DFT results

Zr4Os5Al (P4/mmm) was studied in DFT-PBE, where its D_calc equals 13.16 g/cc, its decomposition energy ΔE_d (compound minus competing phases) equals 17 meV atom⁻¹, its E_coh equals 7.53 eV/atom and its density of states at the Fermi energy equals 0.22 per eV per atom.

Within DFT-r2SCAN, GdCu3O6 (C2/m) (element: Li) is found to have an average binding energy of interstitial Li of 3.84 eV/atom, an average lithium insertion voltage of 3.84 V, a relative volume change on filling with lithium of -2.6 %, a lithium atoms accommodated per host formula unit of 1 and an energy of the Li-filled structure relative to competing phases of 98 meV atom⁻¹.

Within DFT-r2SCAN, SrRe2N4 (Cmm2) is found to have an E_f of -0.68 eV/atom.

Sr2RhH5 (P4/nmm) was studied in DFT-HSE06, where its calculated band gap equals 1.27 eV.

As measured, BeCO3 (phase not stated) has a formation enthalpy of -245 kcal/mol (298.15 K). Within r2SCAN0, beryllium carbonate (C222_1) is found to have an E_f of -1.99 eV/atom.

When MgPo (P63/mmc) is measured, the density is 6.7 g/cm³ (NiAs type, calculated from lattice parameters). Within HSEsol, NiAs-type MgPo (P63/mmc) is found to have a calculated smallest valence-to-conduction band separation at the same k-point of 0.94 eV, a D_calc of 6.91 g/cc and a decomposition energy ΔE_d (compound minus competing phases) of -348 meV atom⁻¹.

Within DFT-PBE, LaScBr3Cl3 (R3) is found to have a net spin moment of 0.00 μB per atom.

Ca2MgNi7B2 (R3m) was studied in DFT-r2SCAN, where its D_calc equals 5.86 g/cc, its decomposition energy ΔE_d (compound minus competing phases) equals 0 meV atom⁻¹, its E_coh equals 4.55 eV/atom and its density of states at the Fermi energy equals 0.28 per eV per atom.

Within r2SCAN+rVV10, AgPtCl6 (R-3) is found to have a D_calc of 4.87 g/cc, a decomposition energy ΔE_d (compound minus competing phases) of 26 meV atom⁻¹, an E_coh of 2.74 eV/atom and a density of states at the Fermi energy of 0.62 per eV per atom.

Within AFQMC on cohesion (against r2SCAN+rVV10), CsCl-type thallium monoiodide is found to have a ΔE_coh (AFQMC − DFT) of 0.01 eV/atom.

Within DFT-r2SCAN, Mn2CoGe2 (C2/m) is found to have a mean atomic volume of 14.4 Å³ per atom.

Hf2SnO6 (Pbcn) was studied in r2SCANh, where its net spin moment equals 0.00 μB per atom.